First-principles data

Calculations on Y3PtZn2 (space group #164) (constrained to the Sc3PtZn2 lattice) with hybrid DFT (HSE06) yield a density of states within about 0.2 eV of the Fermi level of 0.482 states/eV per atom.
With vdW-DF3-opt1, we obtain for YZn4Ag (space group F-43m) (on the lattice of YPd4Ag) a density of states within about 0.2 eV of the Fermi level of 0.515 states/eV per atom.
Calculations on Si5C (space group #156) (2 GPa) with hybrid DFT (HSE06) yield a density of states within about 0.2 eV of the Fermi level of 0.021 states/eV per atom.
Calculations on Pb5C4Ge (space group #119) (ε_biax = +1% in the (001) plane, all other strains zero) with rev-vdW-DF2 yield a density of states within about 0.2 eV of the Fermi level of 0.152 states/eV per atom.
Calculations on SrCdSi (space group #194) with SCAN yield a density of states within about 0.2 eV of the Fermi level of 0.165 states/eV per atom.
Calculations on Zr2MgIn (space group #47) (constrained to the Zr2ZnIn lattice) with hybrid DFT (HSE06) yield a density of states within about 0.2 eV of the Fermi level of 0.508 states/eV per atom and a mean Fermi velocity of 4.518 10⁵ m/s.
With rVV10, we obtain for VSe2 (space group #160) (3 GPa) a density of states within about 0.2 eV of the Fermi level of 0.442 states/eV per atom, a mean Fermi velocity of 1.922 10⁵ m/s, a spin polarisation near the Fermi level of -63.03 % and a largest spin moment on one atom of 0.856 μB.
Calculations on VCu3 (space group #221) (constrained to the VIr3 lattice) with hybrid DFT (HSE06) yield a density of states within about 0.2 eV of the Fermi level of 0.236 states/eV per atom, a spin polarisation near the Fermi level of -14.76 % and a largest spin moment on one atom of 2.808 μB.
With MN12-L, we obtain for LaRhP (space group #109) (-0.8% axial strain in the [110] direction) a density of states within about 0.2 eV of the Fermi level of 0.496 states/eV per atom.
Calculations on Sr2MgAu (space group #160) with DFT (LDA) yield a density of states within about 0.2 eV of the Fermi level of 0.704 states/eV per atom and a mean Fermi velocity of 4.482 10⁵ m/s.
Calculations on BaCuP (space group #194) with rSCAN yield a density of states within about 0.2 eV of the Fermi level of 0.122 states/eV per atom.
With HISS, we obtain for PdAuSn (space group #107) a density of states within about 0.2 eV of the Fermi level of 0.282 states/eV per atom.
With MVS, we obtain for Ba2Rh2Zn (space group #166) a density of states within about 0.2 eV of the Fermi level of 0.656 states/eV per atom.
Calculations on Ca4Pd4LiZn (space group #12) with hybrid DFT (HSE06) yield a density of states within about 0.2 eV of the Fermi level of 0.355 states/eV per atom.
With DFT-PBEsol, we obtain for Nb5Pd (space group #65) (biaxial ε_∥ = -1%, (010) plane) a density of states within about 0.2 eV of the Fermi level of 0.858 states/eV per atom, an energy relative to the unstrained cell of 3.033 meV/atom and a mean in-plane stress, positive in tension of -2.756 GPa.
Calculations on WAlO4 (space group #65) (biaxial ε_∥ = +2%, (001) plane) with hybrid DFT (HSE06) yield a density of states within about 0.2 eV of the Fermi level of 0.056 states/eV per atom, an energy relative to the unstrained cell of 12.87 meV/atom and a mean in-plane stress, positive in tension of 10.20 GPa.
With LDA (VWN), we obtain for RaNiBr6 (space group R-3m) a density of states within about 0.2 eV of the Fermi level of 0.467 states/eV per atom.
Calculations on Mg8In (space group #139) with LAK yield a density of states within about 0.2 eV of the Fermi level of 0.363 states/eV per atom.
Calculations on MgLuYAl (space group F-43m) with MS1 yield a density of states within about 0.2 eV of the Fermi level of 0.495 states/eV per atom and a mean Fermi velocity of 4.511 10⁵ m/s.
Calculations on RhPt3 (space group #47) with hybrid DFT (HSE06) yield a density of states within about 0.2 eV of the Fermi level of 1.303 states/eV per atom and a mean Fermi velocity of 3.853 10⁵ m/s.
Calculations on KAu2P2 (space group #139) with DFT-PBEsol yield a density of states within about 0.2 eV of the Fermi level of 0.240 states/eV per atom, a shear modulus (Hill average) of 25.65 GPa, a Young's modulus (Hill average) of 69.81 GPa, an elastic constant C11 of 109.5 GPa, an elastic constant C12 of 69.79 GPa and an elastic constant C13 of 66.11 GPa.
Calculations on In4AsSb3 (space group #160) with DFT (LDA) yield a density of states within about 0.2 eV of the Fermi level of 0.051 states/eV per atom.
With r²SCAN-L, we obtain for LaAuGa6 (space group #123) (biaxial ε_∥ = +2%, (100) plane) a density of states within about 0.2 eV of the Fermi level of 0.271 states/eV per atom, an energy relative to the unstrained cell of 3.524 meV/atom and a mean in-plane stress, positive in tension of 1.776 GPa.
Calculations on LaIr5Al2 (space group #139) (constrained to the LaPt5Al2 lattice) with DFT-PBEsol yield a density of states within about 0.2 eV of the Fermi level of 0.709 states/eV per atom.
Calculations on SrAuCuSi2 (space group I-4m2) (+0.8% uniaxial strain along [001]) with DFT (r2SCAN) yield a density of states within about 0.2 eV of the Fermi level of 0.296 states/eV per atom, an energy relative to the unstrained cell of 0.444 meV/atom and a uniaxial stress, positive in tension of 0.991 GPa.
With r²SCAN+SOC, we obtain for L12 ZrAl3 (space group #221) (6 GPa) a density of states within about 0.2 eV of the Fermi level of 0.416 states/eV per atom and a mean Fermi velocity of 7.580 10⁵ m/s.
Calculations on Ni2As (space group #129) (constrained to the Cu2As lattice) with DFT (r2SCAN) yield a density of states within about 0.2 eV of the Fermi level of 0.963 states/eV per atom, a Drude plasma energy (mean over directions) of 4.495 eV, a Drude plasma energy (in the basal plane) of 4.790 eV, a Drude plasma energy (along c) of 3.838 eV, a resistivity times mean free path, ρλ (mean over directions) of 8.390 10⁻¹⁶ Ω m² and a resistivity times mean free path, ρλ (in the basal plane) of 7.616 10⁻¹⁶ Ω m².
With AM05, we obtain for BeZnPb2P2As2 (space group #1) a density of states within about 0.2 eV of the Fermi level of 0.032 states/eV per atom.
Calculations on Hf2Zr3Zn (space group P4/mmm) with DFT (LDA) yield a density of states within about 0.2 eV of the Fermi level of 1.327 states/eV per atom.
Calculations on Zr2RuZn2 (space group #139) with AM05 yield a density of states within about 0.2 eV of the Fermi level of 0.750 states/eV per atom.
Calculations on TaPd (space group #129) (biaxial ε_∥ = -3%, (001) plane) with DFT (LDA) yield a density of states within about 0.2 eV of the Fermi level of 0.567 states/eV per atom.
With DFT (r2SCAN), we obtain for HfZr3CN2 (space group Imm2) (on the lattice of HfNb3CN2) a density of states within about 0.2 eV of the Fermi level of 0.594 states/eV per atom.